Formula	Space group	Case	Functional	Remark	Result
(100) Ag8Al3 surface	C2/m	8.8 Å film	DFT-HSE06	-	DOS near E_F (about ±0.2 eV) 0.260 states/eV per atom
Pt2Au	-	thin (0001)-oriented layer, about 14 Å thick ({111} on the underlying cubic axes)	DFT (LDA)	-	DOS near E_F (about ±0.2 eV) 1.137 states/eV per atom
Ti3Ni3Ge2Si	P-62m	(10-10) surface, 5.3 Å film	HSE12s	-	DOS near E_F (about ±0.2 eV) 0.636 states/eV per atom
(001) Pt4Cu5 surface	I4/mmm	7.6 Å film	r2SCAN+SOC	-	DOS near E_F (about ±0.2 eV) 0.852 states/eV per atom
Ru2CoCuAl2	P4/mmm	(110) surface, 4.1 Å film	DFT-r2SCAN	-	DOS near E_F (about ±0.2 eV) 0.860 states/eV per atom; spin polarization around the Fermi energy -35.21 %; largest single-site spin moment (m_max) 1.336 Bohr magnetons
Ni3CuAl2	P4/mmm	-	DFT (LDA)	-	DOS near E_F (about ±0.2 eV) 0.488 states/eV per atom
Sc3Rh2Pt	P4/mmm	-	DFT-PBEsol	doubtful	DOS near E_F (about ±0.2 eV) 0.472 states/eV per atom
(11-20) Sr2RhGa surface	R3m	6.4 Å film	r2SCAN+D3(BJ)	-	DOS near E_F (about ±0.2 eV) 0.777 states/eV per atom
(110) Cs2Rh2NiS4 surface	Fmmm	7.6 Å film	DFT-r2SCAN	-	DOS near E_F (about ±0.2 eV) 0.582 states/eV per atom; spin polarization around the Fermi energy 19.61 %; largest single-site spin moment (m_max) 0.498 Bohr magnetons
Cu5Al2	R-3m	-	DFT-r2SCAN	-	DOS near E_F (about ±0.2 eV) 0.265 states/eV per atom
(11-20) Cr2SbTe6 surface	P-31m	3.5 Å film	DFT-r2SCAN	not the ground state	DOS near E_F (about ±0.2 eV) 0.292 states/eV per atom; largest single-site spin moment (m_max) 3.798 Bohr magnetons
(100) SrZn2Al2 surface	I4/mmm	6.3 Å film	TM	doubtful	DOS near E_F (about ±0.2 eV) 0.646 states/eV per atom
PdAg4Sn	C2/m	(010) surface, 8.5 Å film	LDA (VWN)	-	DOS near E_F (about ±0.2 eV) 0.308 states/eV per atom
(100) Sc2RuZn4 surface	P4/nmm	13.4 Å film	HISS	-	DOS near E_F (about ±0.2 eV) 0.171 states/eV per atom
(110) Zr2O surface	Pnnm	11.4 Å film	DFT-HSE06	-	DOS near E_F (about ±0.2 eV) 0.501 states/eV per atom
(101) La2Pd2Sn surface	P4/mbm	12.2 Å film	DFT-PBEsol	-	DOS near E_F (about ±0.2 eV) 0.652 states/eV per atom
(11-20) YGaGe surface	P3m1	6.2 Å film	HISS	doubtful: the cell's symmetry or starting geometry may have kept it from a lower structure	DOS near E_F (about ±0.2 eV) 0.447 states/eV per atom
(110) Sc4RuPd3 surface	P4/mmm	9.1 Å film	HISS	doubtful	DOS near E_F (about ±0.2 eV) 0.416 states/eV per atom
(101) Zr2Ir surface	I4/mcm	8.5 Å film	DFT-r2SCAN	-	DOS near E_F (about ±0.2 eV) 0.974 states/eV per atom
MnIr3	Pm-3m	-	WC	-	DOS near E_F (about ±0.2 eV) 0.949 states/eV per atom; mean Fermi velocity ⟨v_F⟩ 4.216 10⁵ m/s; spin polarization around the Fermi energy 49.20 %; largest single-site spin moment (m_max) 2.451 Bohr magnetons
(001) Mg4In4Sn surface	I4/mmm	6.6 Å film	DFT-PBEsol	doubtful	DOS near E_F (about ±0.2 eV) 0.532 states/eV per atom
ScZrZn2	-	thin (010)-oriented layer, about 14 Å thick ({110} on the underlying cubic axes), with Lu for the outermost Sc	optB88-vdW	-	DOS near E_F (about ±0.2 eV) 0.845 states/eV per atom
(100) Ni6SiS2 surface	I4mm	5.2 Å film	SG4	-	DOS near E_F (about ±0.2 eV) 0.887 states/eV per atom
(110) Sc5Ru4Rh surface	P4/mmm	6.7 Å film	HISS	-	DOS near E_F (about ±0.2 eV) 0.660 states/eV per atom